First-principles data

Ni4Te3SO4 (I4mm), spins alternating (110) planes
functional: GGA-PBEsol
mean atomic volume: 16.3 Å³/atom